| Crystal | Symmetry | System | Theory | Remark | Result | measured |
|---|---|---|---|---|---|---|
| Nb2CN | Pmmn | (001) surface, 18.8 Å film | r²SCAN | - | density of states within about 0.2 eV of the Fermi level 0.388 states/eV per atom | - |
| beta-GaN | - | (110) face, slab thickness = 4.8 Å | HSE06@PBE | - | calculated smallest direct gap 2.688 eV | bulk GaN (zincblende, F-43m): band gap 3.3 eV (0 K) |
| Hf₃Nb₅N₈ | Amm2, No. 38 | - | SCAN | doubtful: it includes the strain energy of another functional's geometry | energy of formation -1.4 eV/atom | - |
| VMoN₂ | P3̄m1, No. 164 | (101̄0) face, slab thickness = 7.3 Å | PBE | - | work function 4.4 eV | - |